First-principles data

monoclinic HfO2 (P21/c), Ir on Hf's site, charge -2, spin 1/2, about C1 symmetry, nucleus: Hf with 7 O at 2.04 to 2.30 Å, 3.59 Å from the atom with the most spin | PBEsol on HSE06 geometries (remark: hardly checked against measurements for such a metal; this charge is never the stable one; the isotropic part lacks core polarization) | isotropic ¹⁷⁷Hf hyperfine coupling a 20.8 MHz | axial ¹⁷⁷Hf hyperfine coupling b (A∥ = a + 2b) 1.71 MHz